formula, space group, method, remark, total (electronic + ionic) dielectric constant
Cd4 Hg1 S4 Se2 Zn1, No. 8, DFT-PBEsol, doubtful, 11.8
N2 S1 Ti2, No. 36, DFT-r2SCAN, -, 14.0
Ca1 Rb2 S4 Zn2, No. 12, DFT-PBEsol, -, 9.8
Cu3 S1 Te3 V1, No. 160, DFT-PBEsol, doubtful, 12.0
aluminium orthovanadate, No. 63, DFT-PBEsol, -, 9.3
H1 I2 K1, No. 140, DFT-PBEsol, -, 8.9
Cl6 Fr2 Na1 Tl1, No. 225, DFT-PBEsol, -, 9.4
Ca2 O3 Sr1, No. 164, DFT-PBEsol, -, 16.9
Al1 B5 Ga2 N8, No. 160, DFT-PBEsol, -, 9.7
Ga5PAs4, Imm2, DFT-PBEsol, doubtful, 15.8
Al1 Mg2 O6 Sb1, No. 146, DFT-PBEsol, -, 10.6
Al1 Ga3 O4, No. 5, DFT-PBEsol, -, 15.2